DFT results

Compound & Space group & System & Functional & Mean outward shift of the defect site's first shell of neighbours [Å] & Largest shift of a host atom [Å] \\
\hline
ordered InTe$_{0.5}$S$_{0.5}$ & #31 & neutral S on the In site (next to 1 In, 1 S and 2 Te), 32 atoms/cell & DFT-PBEsol & 0.018 & 0.425 \\